{"compound": "ordered Bi₂Te₁.₅S₁.₅", "space_group": "Pmn2₁", "system": "+0.75% shear strain between [010] and [100]", "method": "r²SCAN+D3(BJ)", "lowest zone-center optical phonon frequency (negative if imaginary) [cm⁻¹]": 13.01}
{"compound": "In₇Sn₂", "space_group": "P3̄1m", "system": "+1.6% biaxial strain in the (11-20) plane", "method": "r2SCAN", "lowest zone-center optical phonon frequency (negative if imaginary) [cm⁻¹]": 25.43}
{"compound": "Ti3Ru4Ir", "space_group": "R-3m", "method": "PBEsol", "lowest zone-center optical phonon frequency (negative if imaginary) [cm⁻¹]": 106.6}
{"compound": "ordered In₀.₄Al₀.₆P", "space_group": "I4̄m2", "system": "at 3 GPa", "method": "GFN1-xTB (tight binding)", "lowest zone-center optical phonon frequency (negative if imaginary) [cm⁻¹]": 43.12}